r²SCAN predicts that a (010) slab of triclinic LaNa₃O₆ (space group P1, #1) (remark: may be polar) has a surface energy of 0.6 J/m².
r2SCAN+D4 gives monoclinic BrSbSe (space group P2₁/m, #11) a bulk modulus of 17 GPa.
r2SCAN+rVV10 predicts that rhombohedral CF₁₀O₂P₂ (space group R3̄m, #166) has a hole self-trapping energy of 1.49 eV and a depth of the self-trapped hole's level of 5.27 eV.
MS2 gives interstitial O in Nb3Sb (space group Pm-3n) (remark: in a cell of 16 atoms) a binding energy of one added O atom of 2.04 eV and a volume that one added O atom takes up of 10.6 Å³.
r²SCAN predicts that monoclinic O₄SbV (space group C2/c, #15) has a net magnetic moment of 0.0 μB per atom.
r2SCAN+U+rVV10 gives triclinic CuMgO₁₀Se₄ (space group P1̄, #2) a formation energy of -1.2 eV per atom.
r²SCAN predicts that a (123) slab of orthorhombic BeRb₂Se₄Zn₂ (space group Ibam, #72) has a surface energy of 0.3 J/m².
the study of a defect (r2SCAN, against HSE06's band edges) gives O vacancy in La5Y3O12 (space group P1) a mid-gap formation energy of an O vacancy at the oxygen-poor limit of -1.16 eV.
r²SCAN predicts that monoclinic AlPt₂Sr₂ (space group C2/c, #15) has a formation energy of -1.0 eV per atom.
r²SCAN gives orthorhombic Ba₂GeSi₃ (space group Pnma, #62) a net magnetic moment of 0.0 μB per atom.
r²SCAN predicts that rhombohedral Ba₈O₂₄Ta₄Zr₃ (space group R3̄m, #166) has a bulk modulus of 127 GPa.
RPBE predicts that the (0001) surface of TiPt6Sn (space group R-3m) has an adsorption energy of H by RPBE of -0.32 eV, an adsorption energy of CO by RPBE of -1.23 eV and an adsorption energy of H less that of CO by RPBE of 0.91 eV.